anisotropic Eliashberg theory in r²SCAN gives HfZr5N5 (C2/m) an anisotropic Eliashberg Tc (r2SCAN) of 5.5 K.

anisotropic Eliashberg theory in r²SCAN predicts that V2B2C (R-3m) has an anisotropic Eliashberg Tc (r2SCAN) of 21.8 K.

anisotropic Eliashberg theory in r²SCAN gives LiScTiB6 (P6mm, No. 183) an anisotropic Eliashberg Tc (r2SCAN) of 15.3 K.

anisotropic Eliashberg theory in r²SCAN gives ordered Ta0.2Nb0.8Cd (Amm2, No. 38) an anisotropic Eliashberg Tc (r2SCAN) of 6.2 K.

anisotropic Eliashberg theory in r²SCAN gives Li3MgSi4 (C2) an anisotropic Eliashberg Tc (r2SCAN) of 4.0 K.

anisotropic Eliashberg theory in r²SCAN gives MoZn2 (P6_3/mmc, No. 194) an anisotropic Eliashberg Tc (r2SCAN) of 1.9 K.